At the r²SCAN level, N at a vacancy trap site in rhodium (Fm-3m) (N coordinated by 5 Rh) shows a lowest of the three local vibrational mode energies of N (host atoms fixed) of 56 meV, a second-lowest of the three local vibrational mode energies of N (host atoms fixed) of 66 meV and an energy of the highest of the three local vibrational modes of N in a frozen host lattice of 66 meV.